crystal, space group, system, theory, average O–Si bond length over 2 bonds to the defect O [Å], average B–Si bond length over 4 bonds to the defect B [Å]
4H-SiC, P63mc, "B on C's site next to O on C's site, 4H polytype, charge 0, Cs symmetry", HSE06 at r2SCAN's lattice, 1.811, 1.919